Q: What does DFT (PBEsol) give for a lone W adatom on 1.5% biaxially compressed Rh(111)?
A: The closest Rh separation at the energetically most favourable adsorption site is 2.28 angstrom, the height above the topmost atom of the clean surface at the most stable adsorption site is 1.72 angstrom, the q$_{Bader}$ at the most stable adsorption site is 0.74 e, the magnitude of the adatom's Hirshfeld magnetic moment (spin only) at the lowest-energy site is 0.00 μ_B and the ΔE$_{hcp}$-fcc is -0.157 eV.

Task: estimate the DFT (PBEsol) result for an isolated Co adatom on a pseudomorphic Rh monolayer on Cu(111) (remark: the added element's arrangement is assumed).
Answer: shortest adatom–Rh bond length at the saddle point of the hop with the lowest activation energy 2.31 angstrom, Δz from the clean surface's topmost atom, at the saddle point of the hop with the lowest activation energy 1.82 angstrom, Bader charge at the transition state of the lowest-barrier hop 0.37 e and abs(m$_{s}$) of the adatom from Hirshfeld partitioning, saddle point of the lowest-barrier hop 2.10 μ_B